We ran PBE on L12 FePd₃ (111) (8.8 Å film) (remark: doubtful) and found that its DOS within ~0.2 eV of E_F is 0.828 states/eV per atom and its degree of spin polarisation around E_F is -41.19 %.